Computed values

transition-state theory on r2SCAN+rVV10 (no better than guessing on published processes) run on clean TiN(100) vs. amorphous Si3N4 (4.3 NH2/nm², 4.3 NH/nm²), initial uptake of bis(ethylcyclopentadienyl)ruthenium after the inhibitor chlorotrimethylsilane (100 Pa; a layer with a one-molecule gap in each cell wherever it stays), precursor pressure of 10 Pa (remark: this method missed its lab check on sticking probabilities; first steps on ideal surfaces, not a film's selectivity; one patch of a glass that a learned potential made; the limits are for a further step that takes 1 s or no time; the slab has a lower form; this approach missed its lab check on selectivity) finished: lower-bound log₁₀ uptake-rate ratio, TiN(100)/Si3N4, at 250 °C = 13.5, lower-bound log₁₀ uptake-rate ratio, TiN(100)/Si3N4, at 350 °C = 11.4, upper bound of the log10 uptake-rate ratio of TiN(100) to Si3N4 at 250 °C = 17.7, upper bound of the log10 uptake-rate ratio of TiN(100) to Si3N4 at 350 °C = 15.0